Calculated properties

1. sodium thiophosphate in Pmn2₁: r²SCAN mean clamped-ion dielectric constant 3.152, direction-averaged n(0) 1.775
2. Mo₂Cr₃Fe in R3̄m, uniaxial [112̄0] strain of -1.5%: GGA-PBEsol atomic volume 12 Å³/atom
3. Ir₇Al in Fm3̄m: r²SCAN average DOS within approximately ±0.2 eV of the Fermi level 0.717 states/eV per atom
4. alpha-ThSi2-type LaSi2 in I41/amd: r²SCAN atomic volume 22 Å³/atom
5. TaAs in I41md: HSE theoretical energy band gap 0.0 eV
6. CsTaO3 in Pm-3m: DFT-LDA (remark: doubtful) frequency of the lowest Γ-point optical mode (negative values denote imaginary frequencies) -181.9 1/cm
7. ordered NaLaSe₀.₅S₁.₅ in Cm: r²SCAN+D3(BJ)-ATM (remark: doubtful: it includes the strain energy of another functional's geometry) E_f -2.2 eV atom⁻¹
8. Fr₂AgBiCl₆ in Fm3̄m: GGA-PBEsol E_f -1.4 eV atom⁻¹
9. In2BiSe in R-3m, on the lattice of In2BiTe: HSE (remark: without LO-TO splitting) highest-frequency Γ mode without LO–TO splitting 96 1/cm
10. LuGaSe₂ in Pm: MACE-MPA-0 (machine-learned potential) (remark: doubtful) E_f -1.2 eV atom⁻¹
11. V₂Pt in Fmmm: PET-MAD-S 1.6 (machine-learned potential) frequency of the lowest Γ-point optical mode (negative values denote imaginary frequencies) 136.0 1/cm
12. C54 RuAl₂, (100) biaxial strain, ε = -1%: GGA-PBEsol (remark: without LO-TO splitting) highest-frequency Γ mode without LO–TO splitting 479 1/cm
13. Zr3AuAl3Si2 in P-62m: r²SCAN (remark: doubtful) ρph(300 K) in the ab plane 161.5 μΩ-cm, phonon-limited resistivity along the c axis at room temperature 158.5 μΩ-cm, λep 1.082, average distance an electron travels between collisions at room temperature 3.071 nm
14. cadmium silicon phosphide in I4̄2d, (001) biaxial strain, ε = -1.5%: r²SCAN lattice constant a 5.608 Å, lattice constant c 10.66 Å, mass density 4.012 g/cm3, mean nearest-neighbour (NN) spacing 2.322 Å, min. Cd–1NN distance 2.549 Å, longest Cd–X distance (X = first-shell neighbor) 2.549 Å; vs lab value: unstrained CdSiP2 (chalcopyrite, I-42d): density 3.97 g/cm³ (pycnometric); unstrained CdSiP2 (tetragonal, I-42d): a = 5.678, c = 10.423 Å
15. AlGa3S4Te2 in Cm: evGW0@PBEsol theoretical energy band gap 3.5 eV
16. Si₄C₃Ge in I4̄2m, 5 GPa: r²SCAN0 theoretical minimum direct band gap 1.573 eV
17. HfV₂C₂ in R3̄m: OFR2 E_f -0.7 eV atom⁻¹
18. ordered InP₀.₂As₀.₈ in I4̄m2, (001) biaxial strain, ε = -1.2%: r²SCAN frequency of the lowest Γ-point optical mode (negative values denote imaginary frequencies) 44.46 1/cm
19. half-Heusler HfNiPb: OFR2 E_f -0.4 eV atom⁻¹
20. Ti₂CN in Pmma: HSE (remark: doubtful: it includes the strain energy of another functional's geometry) E_f -1.2 eV atom⁻¹
21. silicon tetrachloride in I4̄2m, at the lattice parameters of SiBr₄: HSE06+D3 mean nearest-neighbour (NN) spacing 2.018 Å, average Cl-site bond length (first coordination sphere) 2.018 Å
22. MgCdSSe in P3m1, at 3 GPa: r²SCAN atomic volume 25 Å³/atom
23. BeZn2S3 in Imm2: vdW-DF3-opt2 atomic volume 18 Å³/atom
24. Ca₂PtSe in P4/mmm: GGA-PBEsol atomic volume 25 Å³/atom
25. FePdNi2B2 in Fmm2: r²SCAN (remark: not the ground state) lattice constant a 4.382 Å, lattice parameter b 7.372 Å, lattice constant c 7.153 Å, mass density 8.660 g/cm3, mean nearest-neighbour (NN) spacing 2.171 Å, Pd–neighbour distance averaged over the 15 closest atoms 2.554 Å
26. Sc3Ru2Cd in P4/mmm: GGA-PBEsol E_f -0.5 eV atom⁻¹
27. CdSnGeO4 in Pmc21: GGA-PBEsol directionally averaged hole effective mass (harmonic mean) 0.673 m₀, polycrystalline shear modulus in the Voigt-Reuss-Hill approximation 39.58 GPa, isotropic Young's modulus in the Voigt–Reuss–Hill (VRH) scheme 105.0 GPa, VRH Poisson's ratio 0.326, aggregate compressional wave velocity VP 4.795 km s⁻¹
28. MgTaZn in P4/nmm: r²SCAN ρ × λ parallel to the c axis 37.88 10⁻¹⁶ Ω m²
29. Mg₂NH in R3̄m: DFT-LDA E_f -0.7 eV atom⁻¹
30. Ca3MgAg2 in P4/mmm: HSE E_f -0.2 eV atom⁻¹
31. Y₃LuGa₂B₂ in Cm: GGA-PBEsol (remark: doubtful: the cell and its end members may not have kept one structure) mixing enthalpy with respect to Cm Y₃LuB₄ and Cm Y₃LuGa₄ 195.4 meV atom⁻¹
32. RbGaGeBr₂Cl₄ in C2: MACE-MPA-0 (machine-learned potential) E_f -1.2 eV atom⁻¹